Computed values

Compound  System  Functional  Remark  Result
tetragonal rutile tin(IV) oxide  Hg_Sn, charge -2, atom: Sn with 6 O at 1.98 to 2.09 Å, 3.2 Å from the defect  PBEsol ΔSCF on r2SCAN geometries  such values missed their lab check, which had only other elements  ΔBE(Sn 3d) vs. defect-free bulk -0.99 eV
m-hafnium(IV) oxide  Si_Hf-Sn_Hf, charge -2, atom: Sn with 7 O at 2.12 to 2.56 Å, part of the defect  r2SCAN ΔSCF  such values missed their lab check, which had only other elements  Sn 3d core-level binding energy shift relative to substitutional Sn on the Hf site in charge state 0 -1.80 eV; initial-state contribution to the Sn 3d core-level shift relative to substitutional Sn on the Hf site in charge state 0 -1.71 eV; final-state relaxation contribution to the Sn 3d BE shift (reference: Sn on the Hf sublattice at charge 0) -0.09 eV